{"formula": "silver metasilicate", "sg": "P2_12_12_1", "xc": "hybrid DFT (HSE06)", "computed VBM–CBM gap [eV]": 2.03}
{"formula": "F6LaMn", "sg": "P2_1/m", "xc": "r2SCAN+U", "density ρ [g/cm³]": 4.83, "energy above the lowest-energy combination of other phases [meV/atom]": 31}